Q: What does r2SCAN+U give for Bi$_{2}$FePdO$_{6}$ (bismuth iron palladium oxide) (space group P2$_{1}$/c, No. 14)?
A: The heat of formation is -1.20 eV/atom.

Q: What does HSE06 give for Cs$_{2}$WO$_{4}$ (cesium tungsten oxide) (space group Pnma, No. 62)?
A: The calculated minimum direct band gap is 6.40 eV, the calculated fundamental gap including spin–orbit effects is 6.40 eV and the calculated direct gap E$_{g}$,dir with spin-orbit coupling included is 6.40 eV.